First-principles data

Within DFT-r2SCAN, a neutral vacancy on the Pt sublattice (site 6 of 7) in Ag3Pt13 [Amm2, #38] (calculated in a cell of 32 atoms) is found to have an average displacement of first-nearest-neighbor atoms away from the defect site of -0.047 Å and a maximum host-atom displacement Δr_max of 0.149 Å.
Within DFT-r2SCAN, a neutral vacancy on the Cr sublattice in Cr4Mo5 [I4/mmm, #139] (calculated in a cell of 27 atoms) is found to have an average displacement of first-nearest-neighbor atoms away from the defect site of 0.008 Å and a maximum host-atom displacement Δr_max of 0.048 Å.
Within DFT-r2SCAN, neutral antisite Fe on the Nb sublattice (12-fold site) in Fe4Nb5Si4 [I4/m, #87] (calculated in a cell of 26 atoms) is found to have an average displacement of first-nearest-neighbor atoms away from the defect site of -0.082 Å and a maximum host-atom displacement Δr_max of 0.225 Å.
Neutral antisite Rh on the Ge sublattice in GaRh2CaGe [I4mm, #107] (calculated in a cell of 25 atoms) was studied in DFT-r2SCAN, where its average displacement of first-nearest-neighbor atoms away from the defect site equals -0.008 Å and its maximum host-atom displacement Δr_max equals 0.106 Å.
A neutral Bi-on-Pd antisite (site 1 of 4) in HfPd9Bi2 [P4/mmm] (24-atom cell) was studied in DFT-r2SCAN (remark: doubtful: the cell, or its vacuum, may be too small for this result), where its average displacement of first-nearest-neighbor atoms away from the defect site equals 0.042 Å and its maximum host-atom displacement Δr_max equals 0.063 Å.
Within DFT-PBEsol, a neutral I vacancy (next to 1 Cs, 3 In and 2 Tl) in CsTlIn2I4 [P2/m] (32-atom cell) is found to have an average displacement of first-nearest-neighbor atoms away from the defect site of -0.293 Å and a maximum host-atom displacement Δr_max of 1.114 Å.
A neutral Co-on-Ga antisite in Co3Ga3Ge [R-3m] (28-atom cell) was studied in DFT-r2SCAN, where its average displacement of first-nearest-neighbor atoms away from the defect site equals 0.004 Å and its maximum host-atom displacement Δr_max equals 0.066 Å.
Neutral antisite Ni on the Cu sublattice in Al5CuNi3Co [P4mm, #99] (calculated in a cell of 40 atoms) was studied in DFT-r2SCAN (remark: doubtful: the result may have an error that comes from the set-up or the analysis), where its average displacement of first-nearest-neighbor atoms away from the defect site equals -0.021 Å.
A neutral vacancy on the Al sublattice (site 2 of 4) in Al4In3P4Sb3 [R3m, #160] (calculated in a cell of 42 atoms) was studied in DFT-PBEsol, where its average displacement of first-nearest-neighbor atoms away from the defect site equals -0.474 Å and its maximum host-atom displacement Δr_max equals 2.048 Å.
A neutral vacancy on the Nb sublattice in SnMoNb6 [Pm-3, #200] (calculated in a cell of 32 atoms) was studied in DFT-r2SCAN, where its average displacement of first-nearest-neighbor atoms away from the defect site equals -0.013 Å and its maximum host-atom displacement Δr_max equals 0.158 Å.
Within DFT-r2SCAN, neutral antisite Si on the Sn sublattice (next to 2 C) in Sn2Si5C6Ge [P1, #1] (calculated in a cell of 28 atoms) is found to have an average displacement of first-nearest-neighbor atoms away from the defect site of -0.214 Å and a maximum host-atom displacement Δr_max of 0.222 Å.
Within DFT-r2SCAN, neutral antisite Ge on the Ni sublattice in ZnNiCoGe [F-43m, #216] (calculated in a cell of 32 atoms) is found to have an average displacement of first-nearest-neighbor atoms away from the defect site of 0.107 Å and a maximum host-atom displacement Δr_max of 0.138 Å.
Within DFT-r2SCAN, neutral antisite Pd on the Br sublattice in PdK5O2Br [P4/mmm, #123] (calculated in a cell of 36 atoms) is found to have an average displacement of first-nearest-neighbor atoms away from the defect site of -0.122 Å and a maximum host-atom displacement Δr_max of 0.160 Å.
Within DFT-r2SCAN, a neutral vacancy on the Ni sublattice in NiMnAc2O6 [C2/m, #12] (calculated in a cell of 40 atoms) is found to have an average displacement of first-nearest-neighbor atoms away from the defect site of 0.092 Å and a maximum host-atom displacement Δr_max of 0.156 Å.
Within DFT-r2SCAN, a neutral vacancy on the In sublattice (site 1 of 3) in Sn3In5Au4 [Fmm2, #42] (calculated in a cell of 24 atoms) is found to have an average displacement of first-nearest-neighbor atoms away from the defect site of 0.085 Å and a maximum host-atom displacement Δr_max of 0.250 Å.
Within DFT-PBEsol, a neutral vacancy on the Pu sublattice in Pt2Pu [Fd-3m, #227] (calculated in a cell of 24 atoms) is found to have an average displacement of first-nearest-neighbor atoms away from the defect site of -0.029 Å and a maximum host-atom displacement Δr_max of 0.211 Å.
Within DFT-r2SCAN, a neutral vacancy on the Ge sublattice (site 4 of 12) in Ge6C [R3m, #160] (calculated in a cell of 42 atoms) is found to have an average displacement of first-nearest-neighbor atoms away from the defect site of -0.445 Å and a maximum host-atom displacement Δr_max of 0.475 Å.
A neutral vacancy on the Ti sublattice in AlCuTi [P-6m2, #187] (calculated in a cell of 36 atoms) was studied in DFT-r2SCAN, where its average displacement of first-nearest-neighbor atoms away from the defect site equals 0.026 Å and its maximum host-atom displacement Δr_max equals 0.274 Å.
A neutral vacancy on the Rh sublattice in GaRh2Hf [I4/mmm, #139] (calculated in a cell of 32 atoms) was studied in DFT-r2SCAN, where its average displacement of first-nearest-neighbor atoms away from the defect site equals -0.028 Å and its maximum host-atom displacement Δr_max equals 0.089 Å.
Within DFT-r2SCAN, a neutral vacancy on the Lu sublattice in monoclinic W2LuKO8 (calculated in a cell of 48 atoms) is found to have an average displacement of first-nearest-neighbor atoms away from the defect site of 0.129 Å and a maximum host-atom displacement Δr_max of 0.350 Å.
A neutral Sb vacancy in In5P3Sb2 [C2] (30-atom cell) was studied in DFT-r2SCAN, where its average displacement of first-nearest-neighbor atoms away from the defect site equals -0.287 Å and its maximum host-atom displacement Δr_max equals 0.851 Å.
Within DFT-r2SCAN, a neutral vacancy on the Ga sublattice (site 6 of 7) in Ga7P3As3Sb [Cm, #8] (calculated in a cell of 42 atoms) is found to have an average displacement of first-nearest-neighbor atoms away from the defect site of -0.202 Å and a maximum host-atom displacement Δr_max of 0.232 Å.
Within DFT-r2SCAN, a neutral vacancy on the Ge sublattice (site 2 of 4) in Ge2Si [C2, #5] (calculated in a cell of 24 atoms) is found to have an average displacement of first-nearest-neighbor atoms away from the defect site of 0.210 Å and a maximum host-atom displacement Δr_max of 0.887 Å.
Within DFT-r2SCAN, a neutral vacancy on the Si sublattice in Ge11Si [C2, #5] (calculated in a cell of 48 atoms) is found to have an average displacement of first-nearest-neighbor atoms away from the defect site of -0.386 Å and a maximum host-atom displacement Δr_max of 0.408 Å.